Simulation summary

We ran PBEsol on antiperovskite Cr₃GaN (No. 221) (biaxially strained by -3.6% in the (001) plane) and found that its density of electronic states g(E) within roughly 0.2 eV on either side of the Fermi level is 0.906 states/eV per atom, its energy relative to the unstrained structure is 59.14 meV/atom and its mean in-plane stress σ_∥ (positive = tensile) is -25.81 GPa.

We ran PBEsol on PdNiGe2 (Pmn21) (+1.8% shear strain between [100] and [001]) and found that its density of electronic states g(E) within roughly 0.2 eV on either side of the Fermi level is 0.310 states/eV per atom, its energy relative to the unstrained structure is 1.013 meV/atom and its shear stress τ is 1.264 GPa.

We ran LDA (VWN) on BiNbTe₄ (No. 187) and found that its density of electronic states g(E) within roughly 0.2 eV on either side of the Fermi level is 0.863 states/eV per atom.

When HfNbO₄ (No. 115) is calculated with WC, the density of electronic states g(E) within roughly 0.2 eV on either side of the Fermi level is 0.651 states/eV per atom.

We ran WC on Ni2PdIn3 (Cmmm) (at 3 GPa) and found that its density of electronic states g(E) within roughly 0.2 eV on either side of the Fermi level is 0.491 states/eV per atom.

We ran RPBE on CsCl-type RuSi (Pm-3m) (-4.5% uniaxial strain along [001]) (remark: doubtful) and found that its density of electronic states g(E) within roughly 0.2 eV on either side of the Fermi level is 0.132 states/eV per atom.

We ran r2SCAN on AuAlSe₂ (No. 164) and found that its density of electronic states g(E) within roughly 0.2 eV on either side of the Fermi level is 0.249 states/eV per atom and its average Fermi velocity is 2.980 10⁵ m/s.

We ran LDA on scandium monotelluride (ScTe) (No. 194) (remark: doubtful: the average over energy may be far from the value at the Fermi level itself, and can even change the other way) and found that its density of electronic states g(E) within roughly 0.2 eV on either side of the Fermi level is 0.542 states/eV per atom.